According to r²SCAN, the (010) surface of Li2Sm2Ge3 (Cmcm) (ending in Sm over 2 Ge) has a WF of 2.4 eV.

At the r²SCAN level, the (110) surface of orthorhombic VWO4 (#65) (terminated by half a layer of V over O) shows a WF of 4.0 eV.

According to r²SCAN, the (0001) surface of rhombohedral CeMg2Ni9 (#166) (terminated by Mg over 3 Ni) has a WF of 3.3 eV.

According to r²SCAN, the (010) surface of La3Au4Al2 (C2/m) (ending in La3Au4Al2 over La3Au4Al2) has a WF of 3.6 eV.

According to r²SCAN, the (001) surface of tetragonal La3Pt2Si2N3 (#139) (terminated by N over La) has a WF of 1.8 eV.

According to r²SCAN, the (001) surface of monoclinic V4As3 (#12) (terminated by V over As) has a WF of 3.6 eV.

According to r2SCAN+rVV10, the (0001) surface of mitrofanovite Pt3Te4 (R-3m) (ending in Te over Pt) has a WF of 4.7 eV.

At the r²SCAN level, the (10-11) surface of rhombohedral Co2Ir3 (#166) (terminated by half a layer of Ir over Ir and Co) shows a WF of 5.0 eV.

According to r²SCAN, the (110) surface of Pr3Tl5 (Cmcm) (ending in Tl over Pr) has a WF of 3.7 eV.

According to r²SCAN, the (101) surface of tetragonal PuCu2Si2 (#139) (terminated by Cu over Si) has a WF of 4.7 eV.

At the r²SCAN level, the (101) surface of tetragonal YPt2B2C (#139) (terminated by Y over Pt) shows a WF of 2.6 eV.

According to r²SCAN, the (111) surface of cubic TiFeCoGa (#216) (terminated by Ti over Co) has a WF of 3.4 eV.